Formula & Symmetry & System & Method & Remark & Result \\
\hline
IrO2 & P42/mnm & Al migration by the vacancy mechanism, on Ir's site, paired with a vacancy of Ir & PBEsol on r2SCAN geometries & the same calculation in r2SCAN missed its lab check & E$_a$ for diffusion at constant c$_v$ 4.69 eV \\
cluster of 6 Pd atoms on the clean β-Mo$_2$N(001) surface & - & lowest-energy isomer identified, without surface reaction & DFT (PBEsol) & the same calculation in r2SCAN+rVV10 missed its lab check & average adatom–adatom binding energy per atom of the cluster, isolated-adatom reference (positive = attractive) -0.08 eV; reaction energy for cluster(N) → cluster(N−1) + isolated adatom, all adsorbed -0.68 eV; ΔE per atom relative to bulk metal 0.06 eV; E$_b$/n relative to isolated gas-phase atoms (positive = bound) 4.39 eV; reaction energy for dissociation into adsorbed fragments of 3 and 3 atoms 0.66 eV \\
non-crystalline InGaZnO$_4$ & - & O atom (bonded to 3 Ga; 3.82 Å from the defect) at an O vacancy (charge 0; the missing O was bonded to 2 In and 1 Zn; nearest metals In at 1.8 Å, In at 1.8 Å, Zn at 2.9 Å, Zn at 3.4 Å and Ga at 3.6 Å) & r2SCAN meta-GGA & such values missed their lab check; a learned potential made the glass & ¹⁷O quadrupole coupling constant (C_Q) 5.84 MHz; EFG asymmetry parameter η 0.55 \\
gaseous SiMe2(acac) & - & name: (acetylacetonato)dimethylsilicon & ωB97M-V//ωB97X-D3(BJ) & not checked against measurements & adiabatic ionisation potential (AIP) 5.40 eV \\